r²SCAN+U gives Ca2CoNbO6 (space group P21/c, monoclinic) a formation energy from the elements of -2.79 eV atom⁻¹.